Computed values

GaAs1−xPx (x = 0.8125)/AlxGa1−xAs (x = 0.3125) heterojunction grown on GaAs(001) | HSE06 + spin-orbit coupling | conduction band offset Ec(Al0.3125Ga0.6875As) − Ec(GaAs0.1875P0.8125): 0.129 eV | valence band offset Ev(GaAs0.1875P0.8125) − Ev(Al0.3125Ga0.6875As): -0.044 eV | calculated band gap of GaAs0.1875P0.8125: 1.633 eV | calculated band gap of Al0.3125Ga0.6875As: 1.718 eV
film of cubic Ni(100) on monoclinic YTaO4(11-1) | r2SCAN+rVV10 (remark: this method failed a lab check: work of separation) | work of separation W_sep: 1.41 J/m^2